formula & case & functional & remark & breaking H–H bond length in the transition state [angstrom] & net Bader charge of the adsorbate at the transition state [e] & zero-point energy correction to the forward activation energy [eV] \\
\hline
H$_{2}$* → 2 H* on silicon-terminated tetragonal WSi$_{2}$(112) precovered with 9.6 chlorine atoms per square nanometre & 1.24 nm² cell & rev-vdW-DF2 & the barrier may be far too high, as the path may not begin at the reactant's lowest pose; the saddle has no imaginary mode on a rigid slab; the surface itself rearranges; counts from the reactant's rearranged layer; the search may have missed a lower arrangement of the layer; may include a further rebuilding of the surface; DFT didn't follow the whole path & 0.77 & -0.01 & 0.07 \\
H$_{2}$(ads) → 2 H(ads) on Si-terminated Mo$_{3}$Si(110), Cl precoverage 8.9 nm⁻² & 1.35 nm² cell & rev-vdW-DF2 & the saddle has no imaginary mode on a rigid slab; the saddle is mainly another motion than the bond's breaking & 1.57 & -0.66 & 0.06 \\